First-principles data

An O atom (bonded to 1 In and 2 Ga; 2.70 Å from the defect) at an O vacancy holding one H (charge -1; as H on metal; the missing O was bonded to 1 In, 1 Ga and 1 Zn; nearest metals Zn at 1.6 Å, Ga at 2.1 Å, In at 2.7 Å, In at 3.6 Å and In at 3.7 Å) in low-density amorphous InGaZnO4 (5.24 g/cm³) was studied in r²SCAN (remark: such values missed their lab check; a learned potential made the glass; metals trap two of the electrons, and in HSE06 such forms are almost never as stable as charge +1; includes a lasting rearrangement of the glass), where its ¹⁷O C_Q equals 5.90 MHz and its asymmetry parameter η of the electric field gradient tensor equals 0.36.